Calculated properties

compound	symmetry	theory	result	measured
Ir₃Lu₅	P6₃/mcm	r2SCAN	calculated electronic band gap Eg with SOC included 0.00 eV	-
H₄NO₈V₃	P2₁/m	r²SCAN+rVV10	energy above the hull (EAH) 24 meV atom⁻¹; atomization energy per atom 5.12 eV atom⁻¹; theoretical density 3.08 g/cm3	density = 3.03 g/cm³ (powder)
Ba₅InMg₄	P4/mmm	r2SCAN	interband contribution to ε2 at 3 eV 6.8; interband contribution to ε2 at 5 eV 2.3	-
Ca3Ag2Sn3	Cmcm	r2SCAN	average Bader charge of Ca 1.39 e; average Bader charge of Ag -0.77 e; average Bader charge of Sn -0.87 e	-
MgMnNi4	F-43m	r2SCAN	average Bader volume of Mg 5.3 Å^3; average Bader volume of Mn 13.1 Å^3; average Bader volume of Ni 14.0 Å^3	-
CuNb	Cmcm	r2SCAN	volume per atom 14.8 Å3/atom	-
Au₂Se₂Sr	I4₁/amd	r²SCAN+rVV10	density-of-states mass of conduction electrons 0.73 m_e; NC (300 K) 1.6e+19 cm^-3; energy separation to the next conduction band 0.00 eV; mh 0.59 m_e; mh* (DOS) 1.2 m_e; valence band effective density of states Nv at 300 K 3.5e+19 cm^-3	-
Rh₂TiZn	P4/mmm	r2SCAN	density of electronic states at εF 0.12 per eV per atom	-